Computed values

## Cu$_{7}$Si$_{2}$ (space group P$\bar{3}$m1), at 3 GPa
r2SCAN results
change in volume: -1.774 %

## Ca$_{2}$RhZnO$_{6}$ (space group C2/m), at 10 GPa
r2SCAN results
change in volume: -5.736 %

## Mo$_{3}$Co$_{3}$Cu (space group R3m), at 16 GPa
PBEsol results
change in volume: -5.952 %

## Sc$_{3}$In$_{3}$SnSe$_{8}$ (space group R$\bar{3}$m), at 1 GPa
r2SCAN results
change in volume: -3.060 %

## In$_{2}$GaTe$_{2}$S (space group P4mm), at 4 GPa
r2SCAN+D3(BJ) results
change in volume: -9.444 %

## TiPd$_{2}$ (space group I4/mmm), at 10 GPa
r2SCAN results
change in volume: -4.876 %

## ZnS (space group P6$_{3}$mc), at 2.5 GPa
r2SCAN results
change in volume: -2.978 %

## CdO (space group P6$_{3}$mc), at 8 GPa
PBEsol results
change in volume: -6.620 %

## PdAu$_{3}$Ga$_{6}$ (space group P3m1), at 12 GPa
r2SCAN results
change in volume: -8.975 %

## RbCrTeO$_{6}$ (space group P312), at 10 GPa
PBEsol results
change in volume: -16.58 %

## Nd$_{2}$FeCoO$_{6}$ (space group P4/mmm), at 10 GPa
PBEsol results
change in volume: -4.777 %

## Sc$_{6}$TeO$_{12}$ (space group R$\bar{3}$), at 12 GPa
HSE06 results
change in volume: -5.760 %

## Fe$_{4}$CoAl$_{2}$ (space group R$\bar{3}$m), at 6 GPa
PBEsol results
change in volume: -3.086 %

## NbWCo$_{10}$ (space group P312), at 3 GPa
r2SCAN results
change in volume: -1.297 %

## Ti$_{2}$Co$_{4}$CuRh (space group P4/mmm), at 10 GPa
PBEsol results
change in volume: -3.984 %

## WGeO$_{4}$ (space group P4/mmm), at 3 GPa
r2SCAN results
change in volume: -1.233 %